Relaxed structures from a DFT study of Sb on Ta's site at the 1/2⟨111⟩ 71° mixed dislocation in Ta (Im-3m)

They can include metastable forms and reference structures, such as a clean host or a free molecule. Learned potentials proposed many of the starting structures, and made any amorphous part.

The defect in the dipole's cell (SbTa413), relaxed in PBEsol with the first 231 atoms held:
414
Lattice="30.8487 0 -0.4737 1.2608 27.9065 0.4453 0 0 8.5265" pbc="T T T"
Ta 14.874 15.332 0.028
Ta 7.152 10.682 0.148
Ta 10.999 13.112 0.087
Ta 7.092 15.407 0.147
Ta 19.155 22.257 0.098
Ta 10.897 8.396 0.165
Ta 3.28 12.8 0.208
Ta 23.549 24.294 0.231
Ta 4.018 3.467 0.433
Ta 8.194 5.916 0.442
Ta 27.9 21.998 0.473
Ta 8.321 1.388 0.553
Ta 12.544 3.618 0.685
Ta 25.194 19.517 0.75
Ta 13.573 13.009 0.996
Ta 13.613 17.757 0.997
Ta 17.624 19.985 0.979
Ta 9.647 20.142 1.04
Ta 5.534 22.376 1.026
Ta 13.698 22.417 1.038
Ta 1.227 24.447 0.955
Ta 9.606 24.735 1.019
Ta 5.402 26.893 0.951
Ta 6.077 8.172 1.098
Ta 9.707 10.812 1.052
Ta 5.829 12.969 1.112
Ta 9.69 15.467 1.05
Ta 5.74 17.719 1.105
Ta 21.946 22.139 1.067
Ta 17.883 24.565 1.094
Ta 13.751 26.983 1.077
Ta 1.963 15.114 1.179
Ta 1.703 19.909 1.154
Ta 26.382 24.253 1.28
Ta 2.677 1.157 1.415
Ta 6.875 3.611 1.431
Ta 30.835 22.162 1.491
Ta 11.108 1.388 1.567
Ta 11.217 5.923 1.664
Ta 31.465 17.425 1.678
Ta 27.564 19.526 1.82
Ta 8.526 8.387 1.937
Ta 16.213 17.662 1.913
Ta 20.225 19.872 1.871
Ta 4.061 24.584 1.924
Ta 8.203 26.988 1.936
Ta 12.26 10.707 1.957
Ta 8.401 13.1 2.016
Ta 12.291 15.434 1.957
Ta 8.356 17.796 2.011
Ta 4.319 20.026 2.043
Ta 12.322 20.127 1.968
Ta 16.417 22.349 1.992
Ta 8.263 22.433 1.974
Ta 12.353 24.729 1.994
Ta 4.626 10.489 2.079
Ta 4.515 15.278 2.082
Ta 24.877 21.99 2.094
Ta 20.705 24.43 2.068
Ta 16.543 26.885 2.065
Ta 5.258 5.752 2.266
Ta 29.218 24.302 2.327
Ta 5.515 1.293 2.397
Ta 9.711 3.66 2.478
Ta 13.907 1.295 2.568
Ta 22.75 19.713 2.738
Ta 30.013 19.743 2.659
Ta 2.568 26.757 2.815
Ta 10.998 13.112 2.929
Ta 14.874 15.332 2.871
Ta 10.988 17.809 2.925
Ta 14.983 20.069 2.899
Ta 2.786 22.284 2.927
Ta 19.155 22.257 2.94
Ta 10.982 22.448 2.926
Ta 6.848 24.683 2.892
Ta 10.978 27.022 2.926
Ta 10.897 8.396 3.007
Ta 7.152 10.682 2.99
Ta 7.092 15.407 2.989
Ta 3.157 17.596 3.046
Ta 6.974 20.103 2.959
Ta 15.106 24.668 2.965
Ta 3.28 12.8 3.051
Ta 23.549 24.294 3.073
Ta 4.018 3.467 3.275
Ta 8.194 5.916 3.284
Ta 27.9 21.998 3.315
Ta 8.321 1.388 3.396
Ta 12.544 3.618 3.527
Ta 25.193 19.517 3.592
Ta 13.573 13.009 3.838
Ta 13.613 17.757 3.839
Ta 17.624 19.985 3.821
Ta 1.227 24.447 3.798
Ta 5.402 26.893 3.793
Ta 6.078 8.172 3.94
Ta 9.707 10.812 3.894
Ta 9.69 15.466 3.893
Ta 5.74 17.719 3.947
Ta 9.647 20.142 3.882
Ta 21.946 22.139 3.909
Ta 5.534 22.376 3.869
Ta 13.698 22.417 3.88
Ta 17.883 24.565 3.937
Ta 9.606 24.735 3.861
Ta 13.751 26.983 3.919
Ta 5.829 12.969 3.954
Ta 1.963 15.114 4.021
Ta 1.703 19.909 3.996
Ta 26.382 24.253 4.122
Ta 2.677 1.157 4.257
Ta 6.875 3.611 4.273
Ta 30.835 22.162 4.333
Ta 11.108 1.388 4.409
Ta 11.216 5.923 4.506
Ta 31.465 17.425 4.52
Ta 27.564 19.526 4.662
Ta 20.225 19.872 4.714
Ta 8.527 8.387 4.779
Ta 12.26 10.707 4.799
Ta 12.291 15.434 4.799
Ta 16.213 17.662 4.755
Ta 12.322 20.127 4.81
Ta 16.417 22.349 4.834
Ta 8.263 22.433 4.816
Ta 4.061 24.584 4.767
Ta 12.353 24.729 4.836
Ta 8.203 26.988 4.778
Ta 4.626 10.489 4.921
Ta 8.401 13.1 4.858
Ta 4.515 15.278 4.924
Ta 8.356 17.796 4.853
Ta 4.319 20.026 4.885
Ta 24.877 21.99 4.937
Ta 20.705 24.43 4.911
Ta 16.543 26.885 4.907
Ta 5.258 5.752 5.108
Ta 5.515 1.293 5.239
Ta 29.218 24.302 5.169
Ta 9.711 3.66 5.32
Ta 13.907 1.295 5.41
Ta 30.013 19.743 5.501
Ta 22.75 19.713 5.581
Ta 14.874 15.332 5.713
Ta 14.984 20.069 5.741
Ta 6.848 24.683 5.734
Ta 2.568 26.757 5.657
Ta 10.897 8.396 5.849
Ta 7.152 10.682 5.833
Ta 10.999 13.113 5.771
Ta 7.092 15.407 5.831
Ta 10.988 17.809 5.767
Ta 6.974 20.103 5.801
Ta 2.786 22.284 5.769
Ta 19.155 22.257 5.782
Ta 10.982 22.448 5.768
Ta 15.106 24.668 5.807
Ta 10.978 27.022 5.768
Ta 3.28 12.8 5.893
Ta 3.157 17.596 5.889
Ta 23.549 24.295 5.915
Ta 4.018 3.467 6.117
Ta 8.194 5.916 6.127
Ta 8.321 1.388 6.238
Ta 27.899 21.998 6.158
Ta 12.544 3.618 6.369
Ta 25.194 19.517 6.434
Ta 1.227 24.447 6.64
Ta 5.402 26.893 6.635
Ta 9.707 10.812 6.736
Ta 13.573 13.009 6.68
Ta 9.69 15.467 6.735
Ta 13.613 17.757 6.681
Ta 17.624 19.985 6.663
Ta 9.647 20.142 6.724
Ta 5.534 22.376 6.711
Ta 13.698 22.417 6.722
Ta 9.606 24.735 6.703
Ta 6.077 8.172 6.782
Ta 5.829 12.969 6.796
Ta 5.74 17.719 6.789
Ta 1.703 19.909 6.838
Ta 21.946 22.139 6.751
Ta 17.883 24.565 6.779
Ta 13.751 26.983 6.761
Ta 1.963 15.114 6.864
Ta 26.382 24.253 6.964
Ta 2.677 1.157 7.099
Ta 6.875 3.611 7.115
Ta 30.835 22.162 7.175
Ta 11.108 1.388 7.251
Ta 11.217 5.923 7.347
Ta 31.465 17.425 7.362
Ta 27.564 19.526 7.504
Ta 8.527 8.387 7.621
Ta 12.26 10.707 7.641
Ta 12.291 15.434 7.642
Ta 16.213 17.662 7.598
Ta 20.225 19.872 7.555
Ta 4.061 24.584 7.609
Ta 8.203 26.988 7.62
Ta 8.401 13.1 7.7
Ta 8.356 17.796 7.695
Ta 4.319 20.026 7.727
Ta 12.322 20.127 7.653
Ta 16.417 22.349 7.676
Ta 8.263 22.433 7.659
Ta 12.353 24.729 7.678
Ta 16.543 26.885 7.75
Ta 4.626 10.49 7.763
Ta 4.515 15.278 7.767
Ta 24.877 21.99 7.778
Ta 20.705 24.43 7.752
Ta 5.258 5.752 7.95
Ta 29.218 24.303 8.01
Ta 5.515 1.293 8.081
Ta 9.712 3.66 8.162
Ta 13.907 1.295 8.252
Ta 30.014 19.743 8.343
Ta 22.751 19.713 8.422
Ta 2.568 26.757 8.5
Ta 10.988 17.809 8.61
Ta 6.974 20.103 8.643
Ta 14.983 20.069 8.584
Ta 2.786 22.284 8.612
Ta 10.982 22.448 8.611
Ta 6.848 24.683 8.577
Ta 15.106 24.668 8.65
Ta 10.978 27.022 8.611
Ta 3.157 17.596 8.731
Ta 22.347 0.929 -0.161
Ta 18.21 3.351 -0.179
Ta 30.351 10.196 -0.192
Ta 30.264 14.944 -0.199
Ta 26.492 3.17 -0.103
Ta 22.398 5.497 -0.113
Ta 30.554 5.535 -0.114
Ta 26.446 7.775 -0.119
Ta 18.46 7.929 -0.062
Ta 22.48 10.156 -0.072
Ta 26.406 12.457 -0.137
Ta 22.521 14.903 -0.083
Ta 30.693 1.02 -0.037
Ta 14.78 10.532 0.032
Ta 18.659 12.708 -0.024
Ta 3.543 8.004 0.233
Ta 19.36 26.748 0.204
Ta 27.773 26.523 0.361
Ta 16.729 1.16 0.711
Ta 25.11 0.893 0.829
Ta 20.983 3.236 0.791
Ta 25.11 5.467 0.82
Ta 16.944 5.654 0.82
Ta 29.128 7.811 0.795
Ta 25.105 10.104 0.818
Ta 29 12.502 0.765
Ta 25.091 14.8 0.828
Ta 28.942 17.232 0.765
Ta 29.244 3.234 0.864
Ta 21.112 7.847 0.851
Ta 17.313 10.374 0.936
Ta 21.215 12.59 0.886
Ta 17.431 15.198 0.941
Ta 21.309 17.38 0.882
Ta 13.337 8.197 1.018
Ta 2.089 10.318 1.183
Ta 22.186 26.615 1.19
Ta 2.46 5.629 1.303
Ta 30.58 26.618 1.36
Ta 19.551 1.026 1.694
Ta 15.39 3.481 1.689
Ta 27.735 10.117 1.747
Ta 27.692 14.813 1.739
Ta 27.891 0.923 1.819
Ta 23.739 3.186 1.767
Ta 27.824 5.483 1.785
Ta 19.681 5.569 1.771
Ta 23.771 7.787 1.757
Ta 19.884 10.252 1.848
Ta 23.802 12.473 1.802
Ta 23.831 17.204 1.797
Ta 15.862 8.039 1.883
Ta 16.117 12.86 1.907
Ta 19.972 15.054 1.851
Ta 0.729 12.635 2.145
Ta 0.928 7.888 2.188
Ta 24.986 26.522 2.189
Ta 1.183 3.329 2.304
Ta 30.265 14.945 2.644
Ta 22.343 0.926 2.681
Ta 26.503 3.154 2.727
Ta 18.211 3.347 2.663
Ta 22.394 5.489 2.719
Ta 30.56 5.537 2.729
Ta 14.146 5.771 2.691
Ta 26.458 7.777 2.714
Ta 30.356 10.194 2.65
Ta 26.416 12.474 2.692
Ta 26.386 17.103 2.705
Ta 30.695 1.018 2.805
Ta 18.439 7.932 2.769
Ta 22.474 10.161 2.759
Ta 18.658 12.715 2.819
Ta 22.518 14.904 2.76
Ta 18.78 17.538 2.822
Ta 14.778 10.531 2.874
Ta 19.363 26.752 3.047
Ta 3.54 8.005 3.076
Ta 27.773 26.523 3.203
Ta 16.729 1.161 3.553
Ta 20.992 3.249 3.637
Ta 25.144 5.41 3.644
Ta 29.114 7.811 3.642
Ta 25.139 10.16 3.645
Ta 29.007 12.507 3.61
Ta 28.941 17.232 3.607
Ta 25.113 0.885 3.674
Ta 29.249 3.23 3.706
Ta 16.938 5.652 3.663
Ta 21.042 7.847 3.675
Ta 21.22 12.577 3.732
Ta 25.093 14.804 3.67
Ta 21.31 17.381 3.725
Ta 17.305 10.377 3.78
Ta 17.431 15.2 3.783
Ta 13.339 8.198 3.859
Ta 2.089 10.32 4.024
Ta 22.186 26.615 4.032
Ta 2.46 5.629 4.145
Ta 30.58 26.62 4.201
Ta 19.55 1.026 4.529
Ta 15.388 3.482 4.531
Ta 23.739 3.179 4.605
Ta 27.835 5.478 4.624
Ta 19.674 5.563 4.609
Sb 23.775 7.79 4.637
Ta 27.743 10.122 4.585
Ta 23.802 12.487 4.639
Ta 27.692 14.813 4.585
Ta 23.832 17.206 4.641
Ta 27.89 0.925 4.668
Ta 15.866 8.039 4.734
Ta 19.873 10.254 4.685
Ta 16.116 12.864 4.75
Ta 19.974 15.049 4.689
Ta 0.926 7.887 5.024
Ta 0.731 12.638 4.989
Ta 24.986 26.522 5.032
Ta 1.185 3.329 5.148
Ta 22.345 0.922 5.521
Ta 18.207 3.347 5.505
Ta 14.146 5.773 5.533
Ta 30.358 10.199 5.491
Ta 26.399 12.443 5.543
Ta 30.265 14.946 5.485
Ta 26.385 17.103 5.546
Ta 30.693 1.02 5.647
Ta 26.482 3.184 5.578
Ta 22.359 5.437 5.591
Ta 30.56 5.533 5.569
Ta 26.518 7.772 5.583
Ta 18.475 7.928 5.619
Ta 22.45 10.211 5.626
Ta 22.521 14.907 5.601
Ta 14.779 10.534 5.717
Ta 18.654 12.713 5.657
Ta 18.78 17.539 5.664
Ta 3.543 8.004 5.919
Ta 19.36 26.75 5.89
Ta 27.773 26.523 6.045
Ta 16.727 1.159 6.395
Ta 29.001 12.509 6.449
Ta 28.94 17.23 6.449
Ta 25.115 0.889 6.513
Ta 20.97 3.218 6.488
Ta 29.245 3.23 6.548
Ta 25.111 5.461 6.513
Ta 16.938 5.656 6.504
Ta 21.101 7.849 6.542
Ta 29.149 7.813 6.491
Ta 25.111 10.109 6.512
Ta 25.094 14.802 6.511
Ta 17.308 10.373 6.621
Ta 21.206 12.606 6.58
Ta 17.431 15.2 6.624
Ta 21.309 17.38 6.566
Ta 13.341 8.199 6.702
Ta 2.09 10.318 6.867
Ta 22.185 26.615 6.875
Ta 2.461 5.628 6.986
Ta 30.578 26.622 7.043
Ta 19.549 1.024 7.379
Ta 23.741 3.186 7.443
Ta 15.389 3.482 7.374
Ta 19.682 5.567 7.447
Ta 27.732 10.12 7.425
Ta 27.692 14.816 7.423
Ta 27.89 0.925 7.504
Ta 27.824 5.484 7.462
Ta 23.773 7.788 7.51
Ta 19.881 10.25 7.525
Ta 23.801 12.474 7.478
Ta 19.973 15.049 7.535
Ta 23.832 17.205 7.484
Ta 15.864 8.04 7.569
Ta 16.117 12.862 7.593
Ta 0.729 12.635 7.832
Ta 0.927 7.886 7.873
Ta 24.986 26.522 7.875
Ta 1.184 3.329 7.99
Ta 14.147 5.772 8.375
Ta 26.387 17.102 8.389
Ta 18.779 17.539 8.506

The defect in the perfect supercell (SbTa215), relaxed in PBEsol with the first 36 atoms held:
216
Lattice="21.4369 0 -0.9474 12.0583 20.8855 0 0 0 8.5265" pbc="T T T"
Ta 8.039 9.283 0
Ta 12.058 11.603 0
Ta 24.117 13.924 0
Ta 20.097 16.244 0
Ta 10.719 9.283 0.947
Ta 6.699 11.603 0.947
Ta 18.757 13.924 0.947
Ta 22.777 16.244 0.947
Ta 9.379 6.962 1.895
Ta 9.379 11.603 1.895
Ta 21.437 13.924 1.895
Ta 21.437 18.565 1.895
Ta 8.039 9.283 2.842
Ta 12.058 11.603 2.842
Ta 24.117 13.924 2.842
Ta 20.097 16.244 2.842
Ta 10.719 9.283 3.79
Ta 6.699 11.603 3.79
Ta 18.757 13.924 3.79
Ta 22.777 16.244 3.79
Ta 9.379 6.962 4.737
Ta 9.379 11.603 4.737
Ta 21.437 13.924 4.737
Ta 21.437 18.565 4.737
Ta 8.039 9.283 5.684
Ta 12.058 11.603 5.684
Ta 24.117 13.924 5.684
Ta 20.097 16.244 5.684
Ta 10.719 9.283 6.632
Ta 6.699 11.603 6.632
Ta 18.757 13.924 6.632
Ta 22.777 16.244 6.632
Ta 9.379 6.962 7.579
Ta 9.379 11.603 7.579
Ta 21.437 13.924 7.579
Ta 21.437 18.565 7.579
Ta 8.041 0 -0.001
Ta 16.07 -0.001 0
Ta 4.015 2.319 0
Ta 12.061 2.322 0.006
Sb 20.097 2.321 0
Ta 8.04 4.642 -0.001
Ta 16.07 4.646 0
Ta 4.024 6.963 0.001
Ta 12.055 6.964 0
Ta 20.098 6.967 0
Ta 16.078 9.284 -0.005
Ta 24.118 9.284 0.004
Ta 20.098 11.603 -0.001
Ta 8.039 13.921 0.001
Ta 16.078 13.923 -0.001
Ta 12.057 16.241 0.001
Ta 28.135 16.244 -0.004
Ta 16.082 18.564 0
Ta 24.116 18.564 0
Ta 10.717 0 0.948
Ta 6.697 2.32 0.942
Ta 14.742 2.323 0.947
Ta 2.688 4.643 0.948
Ta 10.716 4.641 0.948
Ta 6.7 6.963 0.948
Ta 14.733 6.963 0.948
Ta 22.775 6.956 0.945
Ta 18.759 9.286 0.946
Ta 14.738 11.604 0.949
Ta 22.777 11.606 0.947
Ta 10.717 13.925 0.948
Ta 26.795 13.922 0.949
Ta 10.718 18.56 0.948
Ta 18.761 18.564 0.947
Ta 26.792 18.565 0.947
Ta 14.746 20.881 0.948
Ta 18.721 4.695 0.973
Ta 14.737 16.243 0.952
Ta 30.776 20.829 0.98
Ta 13.396 -0.001 1.895
Ta 1.407 2.316 1.916
Ta 9.379 2.321 1.895
Ta 17.407 2.32 1.901
Ta 5.363 4.645 1.893
Ta 13.395 4.644 1.895
Ta 21.441 4.646 1.891
Ta 17.405 6.986 1.905
Ta 5.361 9.284 1.895
Ta 13.396 9.286 1.895
Ta 21.438 9.283 1.892
Ta 17.416 11.605 1.893
Ta 25.456 11.602 1.894
Ta 13.397 13.922 1.895
Ta 9.378 16.241 1.896
Ta 17.419 16.242 1.896
Ta 25.455 16.242 1.894
Ta 29.461 18.541 1.908
Ta 13.395 18.57 1.892
Ta 17.422 20.88 1.893
Ta 8.042 -0.002 2.842
Ta 16.079 0.001 2.84
Ta 4.048 2.32 2.85
Ta 12.056 2.321 2.841
Ta 8.041 4.642 2.842
Ta 16.08 4.64 2.84
Ta 24.113 4.641 2.839
Ta 4.02 6.963 2.841
Ta 12.057 6.964 2.843
Ta 20.1 6.958 2.839
Ta 16.077 9.283 2.842
Ta 24.118 9.284 2.842
Ta 20.097 11.603 2.842
Ta 8.037 13.921 2.842
Ta 16.077 13.926 2.842
Ta 12.057 16.244 2.841
Ta 28.135 16.244 2.843
Ta 16.079 18.563 2.84
Ta 24.116 18.564 2.843
Ta 32.154 18.569 2.842
Ta 12.059 20.878 2.843
Ta 20.096 2.322 2.877
Ta 2.675 0 3.785
Ta 10.718 0 3.789
Ta 18.756 0.002 3.802
Ta 6.701 2.32 3.791
Ta 14.73 2.32 3.794
Ta 10.717 4.642 3.789
Ta 18.758 4.641 3.799
Ta 6.699 6.963 3.791
Ta 14.737 6.958 3.791
Ta 22.783 6.972 3.79
Ta 18.761 9.281 3.789
Ta 14.736 11.607 3.791
Ta 22.777 11.605 3.789
Ta 10.718 13.924 3.79
Ta 26.796 13.923 3.789
Ta 14.739 16.244 3.789
Ta 18.758 18.564 3.791
Ta 26.794 18.568 3.791
Ta 13.402 -0.001 4.738
Ta 1.339 2.318 4.742
Ta 9.379 2.321 4.737
Ta 17.418 2.323 4.731
Ta 5.355 4.643 4.737
Ta 13.401 4.644 4.737
Ta 21.439 4.64 4.724
Ta 17.415 6.971 4.734
Ta 5.361 9.284 4.737
Ta 13.397 9.285 4.738
Ta 21.436 9.281 4.734
Ta 17.418 11.602 4.736
Ta 25.457 11.604 4.737
Ta 13.398 13.925 4.737
Ta 9.38 16.246 4.739
Ta 17.419 16.242 4.736
Ta 25.455 16.243 4.737
Ta 13.402 18.556 4.741
Ta 29.469 18.556 4.736
Ta 17.415 20.883 4.737
Ta 20.099 2.319 5.65
Ta -0.001 0 5.675
Ta 8.041 -0.001 5.685
Ta 16.082 0.001 5.688
Ta 4.028 2.321 5.68
Ta 12.057 2.322 5.683
Ta 8.04 4.642 5.685
Ta 16.083 4.642 5.689
Ta 4.022 6.959 5.683
Ta 12.058 6.963 5.683
Ta 20.099 6.958 5.685
Ta 16.077 9.283 5.685
Ta 24.117 9.283 5.684
Ta 20.097 11.603 5.684
Ta 8.039 13.922 5.685
Ta 16.079 13.92 5.683
Ta 12.055 16.246 5.685
Ta 28.135 16.243 5.685
Ta 16.079 18.569 5.684
Ta 24.116 18.565 5.683
Ta 32.153 18.569 5.688
Ta 2.677 0.002 6.634
Ta 10.716 -0.001 6.632
Ta 6.702 2.32 6.633
Ta 14.709 2.322 6.624
Ta 2.678 4.641 6.634
Ta 10.715 4.643 6.632
Ta 18.757 4.65 6.63
Ta 6.7 6.963 6.631
Ta 14.737 6.964 6.634
Ta 22.792 6.986 6.619
Ta 18.759 9.284 6.633
Ta 14.739 11.601 6.632
Ta 22.778 11.606 6.632
Ta 10.719 13.924 6.631
Ta 26.796 13.925 6.633
Ta 14.739 16.244 6.631
Ta 18.759 18.563 6.631
Ta 26.796 18.564 6.633
Ta 30.812 20.881 6.636
Ta 21.478 4.699 7.546
Ta 5.363 -0.002 7.579
Ta 1.35 2.321 7.573
Ta 9.379 2.321 7.579
Ta 17.351 2.325 7.557
Ta 5.361 4.642 7.579
Ta 13.394 4.647 7.581
Ta 17.421 6.958 7.582
Ta 5.361 9.285 7.58
Ta 13.397 9.285 7.578
Ta 21.438 9.286 7.578
Ta 17.419 11.605 7.579
Ta 25.458 11.605 7.577
Ta 13.399 13.922 7.581
Ta 9.377 16.244 7.582
Ta 17.42 16.241 7.58
Ta 25.455 16.244 7.579
Ta 13.41 18.541 7.569
Ta 29.478 18.571 7.582
Ta 25.453 20.882 7.581
Ta 12.095 20.833 8.501
